At the DFT (r2SCAN) level, hexagonal Lu5Sn3 (space group #193) (DFT-r2SCAN optimised crystal structure) shows an average Fermi velocity of 3.10 ×10⁵ m/s.
At the LAK level, tetragonal BaNiSn3 (space group #107) (DFT-r2SCAN optimised crystal structure) shows an average Fermi velocity of 6.99 ×10⁵ m/s.
According to DFT-PBEsol, RbGa7 (space group R-3m) (r2SCAN structure) has an average Fermi velocity of 6.34 ×10⁵ m/s.
At the hybrid DFT (HSE06) level, cubic Ti4P3 (space group #220) (DFT-r2SCAN optimised crystal structure) shows an average Fermi velocity of 3.89 ×10⁵ m/s.